First-principles data

P1 Ru2 Si1 in Pmn2_1; r²SCAN; ΔH_f: -0.7 eV/atom
Ba3 Mn1 O9 Ru2 in R-3m; r²SCAN+U; ΔH_f: -2.3 eV/atom
Gd3 H11 Li2 Rb4 in I4mm; GGA-PBE; ΔH_f: -0.4 eV/atom
K2 O5 Si1 Ti1 in C2/m; r²SCAN; ΔH_f: -2.8 eV/atom
Th3Co2Si2 in Immm; GGA-PBE; ΔH_f: -0.6 eV/atom
Ir1 Mn1 P1 in F-43m; r²SCAN; ΔH_f: -0.4 eV/atom
rhodium diantimonide in Pnnm; GGA-PBE; ΔH_f: -0.4 eV/atom
Ga1 Si1 V6 in Pm-3; r²SCAN; ΔH_f: -0.4 eV/atom
Ir1 Sb1 Te1 in Pmn2_1, NSP calculation; r²SCAN+rVV10; ΔH_f: -0.5 eV/atom
Ba3 Bi12 Pd2 in I4/mmm; GGA-PBE; ΔH_f: -0.4 eV/atom
BaMnO2 in C2/c; r²SCAN+U; ΔH_f: -2.4 eV/atom
Li3GdBr6 in C2; r²SCAN+rVV10; ΔH_f: -1.9 eV/atom